Calculated properties

We ran HISS on an atomically thin sheet of monoclinic HfZr2TiS8 (space group #6) (1 layer) and found that its ionization energy is 7.3 eV. When the neutral germanium vacancy in a sheet of Ge6SnSe8 (30-atom cell) is calculated with HSE, the ionization energy is 5.7 eV. We ran r²SCAN on the (010) surface of SrAuSbTe3 (space group P21/m) (6.6 Å film) and found that its ionization energy is 4.6 eV. We ran HISS on a (100)-oriented orthorhombic PbS2 surface (space group #58) (10.8 Å film) and found that its ionization energy is 5.1 eV. When an atomically thin sheet of monoclinic TiMo2S3Se3 (space group #8) (1 layer) is calculated with HSE06+D3 (remark: doubtful), the ionization energy is 6.3 eV. We ran r²SCAN on the (010) surface of Pb4SnS4Se (space group Imm2) (11.8 Å film) and found that its ionization energy is 4.5 eV. We ran DFT-LDA on the (11-20) surface of CaAg2S2 (space group P-3m1) (10.3 Å film) and found that its ionization energy is 4.9 eV. When the (010) surface of Ca2ScSbO6 (space group P21/c) (8.5 Å film) is calculated with HSE, the ionization energy is 7.1 eV. When a (010)-oriented orthorhombic Mg2CdS3 surface (space group #43) (6.0 Å film) is calculated with r²SCAN, the ionization energy is 6.3 eV. When the (110) surface of Hg2SeTe (space group I-42d) (6.7 Å film) is calculated with GGA-PBEsol, the ionization energy is 5.1 eV. When a (10-10)-oriented trigonal HgPo surface (space group #152) (5.3 Å film) is calculated with TASK, the ionization energy is 4.5 eV. When a (010)-oriented monoclinic Cs2SrZn2S4 surface (space group #12) (8.1 Å film) is calculated with GGA-PBEsol, the ionization energy is 4.2 eV. We ran DFT-LDA on an atomically thin sheet of orthorhombic NbO2I (space group #62) (1 layer) and found that its ionization energy is 5.8 eV. We ran HSE on a (010) slab of Ag2SnSe3 (about 13 Å thick ({110} on the underlying cubic axes)) and found that its ionization energy is 5.4 eV. We ran r²SCAN on bismuth at the germanium position in a sheet of Ge2AlTaO6 (1 in 6) (remark: doubtful) and found that its ionization energy is 3.7 eV. We ran r2SCAN+rVV10 on a (001)-oriented tetragonal Na4UO5 surface (space group #87) (9.2 Å film) and found that its ionization energy is 4.3 eV.